Simulation summary

- amorphous In-Ga-Zn oxide (In:Ga:Zn = 1:1:2), In atom (bonded to 5 O; 3.77 Å from the defect) at interstitial H (charge +1; as a hydroxyl; nearest metals In at 2.7 Å, In at 2.8 Å, Zn at 2.9 Å, Zn at 2.9 Å and Ga at 3.1 Å): HSE06 on r²SCAN geometries (remark: such values missed their lab check, which had only other elements; a learned potential made the glass) nuclear quadrupole interaction constant C_Q(¹¹⁵In) 150 MHz
- monoclinic HfO2 in P21/c, Tc on Hf's site, charge 0, spin 3/2, about C1 symmetry, nucleus: Tc with 6 O at 1.93 to 2.16 Å, part of the defect and with the most spin: HSE (remark: transition-metal guests' couplings missed their lab check; the orbital term is left out, and may be large) smallest-magnitude principal value of the ⁹⁹Tc hyperfine tensor -328 MHz, ⁹⁹Tc HFC tensor principal component (intermediate in magnitude) -346 MHz, largest-magnitude principal value of the ⁹⁹Tc hyperfine tensor -358 MHz, core-polarization contribution to the ⁹⁹Tc isotropic hyperfine coupling -80.4 MHz
- gaseous Ti(NMe2)3(O2CH), name: tris(dimethylamido)(formato)titanium: binary-encounter-Bethe (BEB) theory on Hartree-Fock orbitals with an ωB97M-V threshold (remark: not checked against measurements) total EI cross section (50 eV) 28.0 Å², total EI cross section (70 eV) 30.4 Å², total EI cross section (100 eV) 30.2 Å², total EI cross section (200 eV) 24.6 Å², total EI cross section (500 eV) 14.8 Å², total EI cross section (1000 eV) 9.03 Å²
- a shorted capacitor of wurtzite Al0.67Sc0.33N (0001) between W(110) electrodes, 8 cation planes thick, ordered alloy with zigzag chains of the rarer cation, bcc W strained to fit the film, abrupt single-domain model, with 1/3 N added for each outermost cation at its top interface, polarized toward the top interface, at the interface that the polarization points away from: r²SCAN+rVV10 (remark: not checked against measurements) interfacial N–W contact density (N in the film, W in the electrode) 18.1 per nm², closest N(film)···W(electrode) contact 2.05 Å, mean separation of film N and electrode W atoms in contact across the interface 2.31 Å, interfacial Al–W contact density (Al in the film, W in the electrode) 18.1 per nm², closest Al(film)···W(electrode) contact 2.68 Å, mean separation of film Al and electrode W atoms in contact across the interface 3.05 Å
- Al3Hf in I4/mmm, #139, free-standing [100] nanowire (d = 0.62 nm), D022, Al5Hf2 per repeat unit (7 atoms), T = 300 K, conduction along the nanowire axis: r²SCAN (remark: not checked against measurements; magnetic here, unlike the bulk, perhaps spuriously; another spin state competes) G_ball (ΔEF = -0.2 eV) 1.37 G₀, G_ball (ΔEF = -0.1 eV) 1.76 G₀, G_ball (ΔEF = +0.1 eV) 2.17 G₀, G_ball (ΔEF = +0.2 eV) 4.50 G₀
- the reactant complex of the gas-phase protolysis TiF4 + CH3C(O)OH → Ti(CH3C(O)O)F3 + HF, singlet: ωB97X-D3(BJ) distance between the Ti and F atoms whose bond is broken in the reaction 1.82 Å, Mayer bond order of the reaction's scissile Ti–F bond 0.75, distance between the H and O atoms whose bond is broken in the reaction 0.99 Å, Mayer bond order of the reaction's scissile H–O bond 0.90, Ti–O distance (bond formed in the reaction) 2.20 Å, Mayer bond order of the Ti–O bond formed in the reaction 0.31
- wurtzite Zn0.67Mg0.33O doped with Si (4.17% of cation sites), charge-compensated by cation vacancies (4.17% of cation sites), zero stress, one Zn28Mg16Si2O48 special quasirandom structure (SQS): r²SCAN (remark: not checked against measurements) static k value perpendicular to the c-axis at fixed strain 7.55, κ33 (static, fixed strain) 8.65
- amorphous gallium zinc oxide with an atomic Ga:Zn ratio of 1:5, Zn atom (neighbours O at 1.96, 2.00 and 2.09 Å; nearest metal Zn at 2.75 Å; 2.11 Å from the defect) with the most spin in its sphere at an O vacancy holding one H (charge 0; as H on metal; the missing O was bonded to 4 Zn; nearest metals Zn at 2.0 Å, Zn at 2.0 Å, Zn at 2.1 Å, Zn at 2.3 Å and Zn at 3.5 Å): r²SCAN (remark: not checked against measurements; a learned potential made the glass; it may ionize in a larger cell; the isotropic part lacks core polarization; this form is never the stable one in HSE06) A_iso(⁶⁷Zn) 342 MHz, principal ⁶⁷Zn hyperfine coupling constant of smallest magnitude 330 MHz, intermediate-magnitude principal value of the ⁶⁷Zn hyperfine tensor 334 MHz, largest-magnitude principal value of the ⁶⁷Zn hyperfine tensor 361 MHz
- amorphous In-Ga oxide (In:Ga = 1:5), Ga atom (bonded to 4 O; 2.84 Å from the defect) at interstitial H (charge -1; as H on metal; nearest metals Ga at 1.5 Å, In at 2.5 Å, Ga at 2.8 Å, Ga at 2.9 Å and Ga at 3.2 Å): LAK on r²SCAN geometries (remark: such values missed their lab check; a learned potential made the glass; usually not the lowest form at this charge) C_Q (e²qQ/h) of ⁷¹Ga 17.4 MHz
- Si–O bond cleavage in Si(OSiH3)(OH)F-OSiH3 (SiO2 cluster model) by HO2⁻ in aqueous solution with the anion's O–O bond left intact, extra explicit waters: 3, etchant: 1 M, mechanism: associative: ωB97M-V/C-PCM//B3LYP-D4 (remark: this method missed its lab check) Δ‡G at 25 °C (greatest increase from the reactants or any preceding local minimum) 61.2 kJ mol⁻¹, base-10 logarithm of the per-bond Eyring rate in s⁻¹ at 25 °C and an etchant concentration of 1 mol L⁻¹ 2.1
- cleavage of the Sc–O bond by HCl in water for the Sc(OH)F(H2O)-OSc(OH)2(H2O) cluster model of Sc2O3, with 3 extra waters treated explicitly, 1 mol L⁻¹ preassembled etchant, metal first coordinates the incoming group: r²SCAN-D4/SMD//B3LYP-D4 (remark: this method missed its lab check; includes the metal's uptake of water; the metal may hold too few waters; forms with a further bridge, which can be much lower, were left out) G_rel of the 1st TS (forming Sc–Cl bond, 25 °C, zero at separated reactants) -96.2 kJ mol⁻¹, ΔG of the intermediate vs. separated reactants (bond intact, new ligand other than H2O on the metal, 25 °C) -130.3 kJ mol⁻¹, Gibbs energy at 25 °C of the second transition state, where the scandium–oxygen bond breaks, referenced to infinitely separated reactants -83.5 kJ mol⁻¹
- TiSi in Pnma, free-standing 1.02 nm diameter [100] nanowire, 36 atoms per repeat, as Ti18Si18, 300 K, current along the wire: r²SCAN (remark: not checked against measurements; magnetic here, unlike the bulk, perhaps spuriously; functionals differ widely on its moments) ballistic conductance 1.60 G₀, Sharvin conductance per unit area 0.152 ×10¹⁵ S/m², ratio of ballistic conductance per cross-sectional area to that of the bulk 0.637, (σ/τ)/(σ/τ)_bulk at equal constant τ 0.264, G↑/(G↑ + G↓) in the ballistic limit (↑ = majority spin) 34 %
- OH-terminated α-cristobalite SiO2(101) with 4.9 OH nm⁻² as single silanols, reaction O-H* + GeCl4 + NMe3 → O-GeCl3* + NMe3·HCl (first ligand exchange), cell area 1.63 nm²: transition-state theory on r²SCAN+rVV10 (remark: this method missed its lab check on barriers; the products lie above the transition state) base-10 logarithm of the forward reaction rate constant (s⁻¹) from the adsorbed complex at 100 °C 3.2, base-10 logarithm of the forward reaction rate constant (s⁻¹) from the adsorbed complex at 200 °C 5.0, base-10 logarithm of the forward reaction rate constant (s⁻¹) from the adsorbed complex at 300 °C 6.2, base-10 logarithm of the forward reaction rate constant (s⁻¹) from the adsorbed complex at 400 °C 7.0
- amorphous indium gallium zinc oxide with an atomic ratio of In:Ga:Zn = 2:1:2, In atom (bonded to 6 O; to 7 O without the defect; 3.44 Å from the defect) at interstitial H (charge -1; as H on metal; nearest metals In at 1.8 Å, In at 2.2 Å, Ga at 2.7 Å, Zn at 2.8 Å and Ga at 2.9 Å): HSE06 on r²SCAN geometries (remark: such values missed their lab check, which had only other elements; a learned potential made the glass; usually not the lowest form at this charge; the sign means little, as η is near 1) nuclear quadrupole interaction constant C_Q(¹¹⁵In) -101 MHz
- amorphous Zn2SiO4, reaction Zn-O + CH3OH → Zn-OCH3 + H-O of one molecule with one Zn-O bond, at one 1.97 Å bond picked as typical, with the attacked Zn bonded to 4 O, and the leaving O to 1 Si and 2 Zn at angles of 117° and 130° to the bond, at the transition state: r²SCAN+rVV10 (remark: a learned potential made the glass; other bonds change too; leaves out any barrier to the bond's final parting) QTAIM charge of the attacked Zn center 1.32 e, Bader charge q(O) of the leaving atom -1.45 e, Bader charge on the O atom of the molecule -1.21 e, net atomic charge of the transferred H from Bader analysis 0.67 e
- Si–O bond cleavage in SiF3-OPO(OH)2 (a cluster model of phosphosilicate glass) by HF in aqueous solution, extra explicit waters: 3, etchant: 1 M, mechanism: associative: ωB97M-V/SMD//B3LYP-D4 (remark: this method missed its lab check) Gibbs free energy of the product complex relative to the separated reactants at 25 °C -41.8 kJ mol⁻¹
- amorphous indium zinc oxide with an atomic In:Zn ratio of 1:3, O atom (bonded to 2 In and 2 Zn; 3.28 Å from the defect) at an O vacancy holding two H (charge 0; as two H on metals; the missing O was bonded to 3 In and 1 Zn; nearest metals In at 1.7 Å, Zn at 2.3 Å, In at 2.4 Å, In at 2.7 Å and In at 3.6 Å): r²SCAN (remark: such values missed their lab check; a learned potential made the glass) ¹⁷O quadrupole coupling constant (C_Q) 2.25 MHz, quadrupolar asymmetry parameter ηQ 0.66
- HfZrO4 in Pc, Sb on Hf's site, net spin 1 μB at charge -4 and 0 μB at charge -5: r²SCAN (remark: one charge is never the lowest (negative U); the same atoms are lower as another defect; an unsure charge correction; this method missed its lab check) trap level Et − Ev (4−/5−) 4.13 eV, trap depth Ec − Et (4−/5−) 0.34 eV
- adsorbed SiF + adsorbed H → adsorbed HF + adsorbed Si over Pt(111): harmonic transition-state theory on optB88-vdW//rev-vdW-DF2 (remark: the same calculation in rev-vdW-DF2 missed its lab check on barriers) log10(kf/s⁻¹) at 200 °C, per site at unit coverages -8.7, log10(kf/s⁻¹) at 300 °C, per site at unit coverages -4.9, log10(kf/s⁻¹) at 400 °C, per site at unit coverages -2.2, log10(k_rev/s⁻¹) at 300 °C, per site at unit coverages 10.0
- the reaction HCOOH* → HCO* + OH* on Ru(0001) precovered with 2.9 tmm per nm², 1.02 nm² cell, tmm: trimethylenemethane: rev-vdW-DF2 (remark: this method missed its lab check on clean surfaces' barriers) activation energy (Ea) relative to the adsorbed reactant state 0.22 eV, ETS(covered) − ETS(clean), both relative to the gas phase 0.28 eV
- GaN, vacancy–Be complex (V_{N}–Be_{Ga}), charge +2, Cs symmetry, local vibrational mode: the 5th highest of 5, in a phonon gap: r²SCAN fraction of the mode's kinetic energy on one N atom 1.71 Å from the defect Be atom 0.32, proportion of the vibrational mode's kinetic energy localised on the beryllium of the defect 0.22, proportion of the vibrational mode's kinetic energy carried by an N neighbour 1.69 Å away from the Be of the defect (greater share of 2 such neighbours) 0.12, kinetic energy distribution (KED) fraction for the more weakly contributing of 2 N atoms located 1.69 Å from the defect Be 0.09, angle between the c axis and the displacement of the defect Be atom 14 °
- AlN(0001) with three OH and one H2O per four outermost Al atoms, one on each, Hf atom (in C8H26HfN4; bonded to 4 N, and to O of the surface) of reacted Hf(NMe2)4 (turned into C8H26HfN4 (with H2 from the slab, on O)), coverage 1.00 × 10¹⁴ cm⁻²: r²SCAN on r²SCAN+rVV10 geometries (remark: the slab has an unscreened polarization field; the surface is metastable, as it has a lower form; other products may be lower) ground-state q_Bader(Hf) 2.42 e, final-state Bader charge of Hf, including the core-hole charge 2.41 e, increase in the adsorbate's Bader electron population with the core hole (an overestimate of the charge transfer) 0.19
- reaction Hf(NH2)CpCl* → Hf(HCl)Cp(NH)* on Hf/N-terminated HfN(100): rev-vdW-DF2 (remark: this method missed its lab check; the path's real top is probably higher; probably too high; only an estimate, as no saddle converged; the top lies below the separated reactants or products) activation energy (Ea) relative to the adsorbed reactant state 2.86 eV
- hexagonal La2O3, Ca substituting for La (Ca_{La}): DD-RSH-CAM closest calcium–oxygen distance, charge state +1 2.24 Å, Ca off-site displacement, q = +1 0.30 Å, closest calcium–oxygen distance, charge state -1 2.29 Å, Ca off-site displacement, q = -1 0.17 Å